Q: What does HSE06 hybrid DFT give for TiV6Mo5(010) surface in No. 65 (19.4 Å film)?
A: The electron work function is 4.8 eV.

Task: estimate the r2SCAN meta-GGA result for neutral interstitial bromine (Br_i) in CsSn2Br5 in No. 69 (32-atom cell).
Answer: largest host-atom relaxation distance 1.050 Å

Task: estimate the GGA-PBEsol result for In6Al7 in No. 166.
Answer: near-Fermi-level density of states (DOS, window half-width ≈ 0.4 eV) 0.400 states/eV per atom

Task: estimate the DFT-LDA result for ScMo2Al4(101) surface in No. 139 (8.2 Å film).
Answer: electron work function 4.7 eV

Q: What does rev-vdW-DF2 give for a two-dimensional (2D) nanosheet of ZrSnSSe3 in No. 31 (1 layer)?
A: The electron work function is 6.1 eV.

Q: What does PET-OMAD-S (machine-learned potential) give for InAlGaAs2Sb in No. 1?
A: The formation enthalpy is -0.2 eV/atom.

Task: estimate the PET-OMat-S (machine-learned potential) result for Ga3Al3B2P8 in R3m.
Answer: formation enthalpy -0.3 eV/atom

Task: estimate the HSE06 hybrid DFT result for Ag3Cu7(110) surface in No. 99 (5.8 Å film).
Answer: electron work function 4.4 eV

Task: estimate the LAK result for B4C2SeS in No. 82.
Answer: median optical excitation energy 7.667 eV and energy relative to the composition-weighted average of B2CS and B2CSe in their I-42d forms 15.42 meV per atom

Q: What does r2SCAN+D3(BJ) give for ordered Pd3Al0.5In0.5 in No. 225?
A: The mean atomic volume is 15 Å^3/atom.

Q: What does HSE06 hybrid DFT give for Ti2Nb2CN3 in No. 123?
A: The near-Fermi-level density of states (DOS, window half-width ≈ 0.2 eV) is 0.346 states/eV per atom.

Q: What does HSE06 hybrid DFT give for MgHgZn4S6 in No. 156?
A: The a-axis lattice constant is 3.913 Å and the c-axis lattice parameter is 19.31 Å.

Q: What does DFT-LDA give for CoO2 in R-3m?
A: The near-Fermi-level density of states (DOS, window half-width ≈ 0.2 eV) is 0.886 states/eV per atom, the average band velocity magnitude at E_F is 1.516 10⁵ m/s, the spin polarization P close to the Fermi level is -45.58 % and the largest single-site spin moment (m_max) is 0.573 Bohr magnetons.

Q: What does HSE06 hybrid DFT give for Mg7BiTe8 in No. 8 (close pair)?
A: The theoretical largest gap near E_F is 1.325 eV and the theoretical gap between the highest occupied and lowest unoccupied levels is 1.325 eV.

Task: estimate the HSE06 hybrid DFT result for the (11-20) surface of LaPdAuIn in R3m (9.4 Å film).
Answer: electron work function 3.6 eV

Q: What does r2SCAN+rVV10 give for Ta3Mn3Co3AlGa2 in Imm2?
A: The mean atomic volume is 13 Å^3/atom.

Q: What does r2SCAN meta-GGA give for aluminum substituting for nickel (Al_Ni) (site 1 of 4) in Fe2PtNi2 in No. 99 (12.5% Al)?
A: The near-Fermi-level density of states (DOS, window half-width ≈ 0.4 eV) is 0.764 states/eV per atom, the spin polarization P close to the Fermi level is -52.06 %, the M_tot per cell is 29.07 Bohr magnetons and the largest single-site spin moment (m_max) is 3.172 Bohr magnetons.

Q: What does r2SCAN meta-GGA give for Ir5Pt(100) surface in No. 65 (5.8 Å film)?
A: The average nearest-neighbor distance ⟨d_NN⟩ is 2.649 Å, the film thickness measured between the outermost atomic centers is 3.744 Å and the shortest interatomic distance is 2.634 Å.

Q: What does r2SCAN meta-GGA give for Zr4Mn(110) surface in No. 87 (11.0 Å film)?
A: The near-Fermi-level density of states (DOS, window half-width ≈ 0.2 eV) is 1.103 states/eV per atom.

Task: estimate the HSE06 hybrid DFT result for HfTiV10 in C2/m.
Answer: theoretical bandgap energy 0.0 eV

Q: What does GGA-PBEsol give for A15 Mo3Ge?
A: The mean atomic volume is 15 Å^3/atom.

Q: What does r2SCAN+SOC give for Ag3TeSe4(110) surface in No. 31 (11.0 Å film)?
A: The CBM depth below vacuum is 5.2 eV.

Q: What does r2SCAN meta-GGA give for cadmium substituting for gallium (Cd_Ga) (9-fold site) in YPd6Ga4 in No. 187 (1 in 12)?
A: The a-axis lattice constant is 7.330 Å, the c-axis lattice parameter is 3.888 Å, the average distance from the dopant site to its 9 nearest neighbors is 2.693 Å and the change in average atomic volume is 1.525 %.

Q: What does HSE06+BSE give for Sc2HfO5 in No. 63?
A: The binding energy of the first direct exciton is 0.920 eV, the lowest bright exciton energy is 5.824 eV and the refractive index n at 589 nm with electron-hole interaction is 2.022.